Computed values

1. F$_7$GaPb (space group P2$_1$): r²SCAN+rVV10, averaged at 300 K mean hole mass 14.87 mₑ
2. Zr5Sb3O (space group P63/mcm), (11-22) surface: r2SCAN meta-GGA work function 3.74 eV
3. Ga$_4$PtRbSn$_2$ (space group P4/mmm): a learned potential, on a structure that the potential relaxed and DFT didn't volume by a learned potential, on a structure that it relaxed and DFT didn't 22.44 Å³ per atom, formation energy by a learned potential, on a structure that it relaxed and DFT didn't -0.283 eV per atom, energy above rivals by a learned potential, on a structure that it relaxed and DFT didn't 75 meV per atom
4. MnZnZr$_2$ (space group Fm$\bar{3}$m): r2SCAN meta-GGA largest atomic moment 3.61 μB, magnetisation 0.32 T, size of the spin polarisation at Fermi level 47 %, lead of parallel spins over the best other order 114 meV per magnetic atom
5. Br$_6$Cl$_6$HfMo$_6$S$_{14}$ (space group R$\bar{3}$m): r²SCAN+D4 mean surface energy of the equilibrium shape 0.16 J/m², share of the equilibrium shape on its main form of face 51 %, flatness of the equilibrium shape 1.9, elongation of the equilibrium shape 1, formation energy of a 5 nm particle -0.896 eV per atom
6. B$_2$C$_2$Mg (space group Pnnm): r2SCAN meta-GGA density 2.53 g/cm³, energy above competing phases -113 meV/atom, cohesive energy 6.09 eV/atom
7. beta-O$_4$SiSr$_2$(110) surface: r2SCAN meta-GGA surface energy 0.97 J/m²
8. MgGaAlO4 (space group P4122): HSE06 hybrid DFT calculated least direct gap 5.60 eV, calculated band gap with spin-orbit coupling 5.59 eV